{"formula": "ZnAgPS4", "sg": "Pna21, orthorhombic", "xc": "r²SCAN", "remark": "signs depend on the cell's orientation", "electrons' part of the Pockels coefficient (r33) [pm/V]": -2.30, "electrons' part of the Pockels coefficient (r51) [pm/V]": 1.27, "electrons' part of the Pockels coefficient (r23) [pm/V]": 0.99, "electrons' part of the Pockels coefficient (r13) [pm/V]": 1.33, "electrons' part of the Pockels coefficient (r42) [pm/V]": 1.00}
{"formula": "cesium triborate (CsB3O5)", "sg": "P212121, orthorhombic", "xc": "r²SCAN", "remark": "signs depend on the cell's orientation", "electrons' part of the Pockels coefficient (r41) [pm/V]": 0.77, "electrons' part of the Pockels coefficient (r63) [pm/V]": 0.75, "electrons' part of the Pockels coefficient (r52) [pm/V]": 0.80}
{"formula": "Nb2Si2O12S", "sg": "Cc, monoclinic", "xc": "r²SCAN", "remark": "signs depend on the cell's orientation", "electrons' part of the Pockels coefficient (r11) [pm/V]": -0.02, "electrons' part of the Pockels coefficient (r23) [pm/V]": 0.04, "electrons' part of the Pockels coefficient (r42) [pm/V]": 0.04, "electrons' part of the Pockels coefficient (r33) [pm/V]": 0.09, "electrons' part of the Pockels coefficient (r13) [pm/V]": 0.02, "electrons' part of the Pockels coefficient (r31) [pm/V]": -0.29}
{"formula": "rubidium calcium carbonate fluoride (RbCa(CO3)F)", "sg": "P-62m, hexagonal", "xc": "r²SCAN", "remark": "signs depend on the cell's orientation", "electrons' part of the Pockels coefficient (r11) [pm/V]": -0.79}
{"formula": "W3MoSe4S4", "sg": "P3m1", "xc": "r2SCAN and r2SCAN+rVV10", "remark": "signs depend on the cell's orientation", "electrons' part of the Pockels coefficient (r33) [pm/V]": -0.13, "electrons' part of the Pockels coefficient (r22) [pm/V]": 0.09, "electrons' part of the Pockels coefficient (r51) [pm/V]": -0.02, "electrons' part of the Pockels coefficient (r13) [pm/V]": -0.01}
{"formula": "CsLi(NH2)2", "sg": "P6222", "xc": "r²SCAN", "remark": "signs depend on the cell's orientation", "electrons' part of the Pockels coefficient (r41) [pm/V]": 0.00}
{"formula": "VZn2N3", "sg": "Cmc21, orthorhombic", "xc": "r²SCAN", "remark": "signs depend on the cell's orientation", "electrons' part of the Pockels coefficient (r33) [pm/V]": -3.92, "electrons' part of the Pockels coefficient (r42) [pm/V]": 1.39, "electrons' part of the Pockels coefficient (r23) [pm/V]": 1.44, "electrons' part of the Pockels coefficient (r51) [pm/V]": 1.56, "electrons' part of the Pockels coefficient (r13) [pm/V]": 1.47}
{"formula": "BiBaNa", "sg": "P-62m, hexagonal", "xc": "r2SCAN and r2SCAN+rVV10", "remark": "signs depend on the cell's orientation", "electrons' part of the Pockels coefficient (r11) [pm/V]": -2.14}